compound	space group	case	method	remark	result	expt.
Ca3Cd	#221	-	HISS	doubtful	mean magnitude of the group velocity on the Fermi surface 5.153 10⁵ m/s	-
Sr2SnAgN	P4/mmm	-	PET-OMAD-S (machine-learned potential)	-	C44 27.66 GPa; νH 0.262; aggregate compressional wave velocity VP 3.924 km s⁻¹; transverse acoustic velocity vT in polycrystalline form 2.228 km s⁻¹; Debye temperature ΘD from the average sound velocity 255.3 K	-
RuB	#71	-	HSE06 hybrid DFT	-	density of states N(E) averaged over approximately EF ± 0.2 eV 0.235 states/eV per atom; mean magnitude of the group velocity on the Fermi surface 7.715 10⁵ m/s	-
HfTiO4	#109	uniaxial strain ε = +1.2% along [001]	HSE06 hybrid DFT	-	calculated band gap Eg 3.98 eV	HfTiO4 (orthorhombic, Pbcn): optical gap 3.42 eV (nanostructure, nanocrystalline sputtered film, allowed indirect transition, optical transmission)
K2CoF2Br2	#12	ε_biax = +2% in the (001) plane, all other strains zero	r2SCAN meta-GGA	without LO-TO splitting	ω_max(Γ) 466 cm-1	-
Ga2Al2BSb5	#160	-	r2SCAN-L	-	calculated band gap Eg 0.00 eV	-
CsKRb2Mg4P4	#107	-1% biaxial strain parallel to (100)	evGW@r2SCAN	-	calculated band gap Eg 3.00 eV	-
Zr4Bi3AsSe4	#8	-	r2SCAN meta-GGA	-	mass per unit volume 8.004 g/cm³; mean distance to the closest neighbouring atom 2.739 Å; lattice parameter a 6.862 Å; cell parameter along the b axis 13.16 Å; length of lattice vector c 6.865 Å; β angle of the conventional unit cell 112.3 deg	-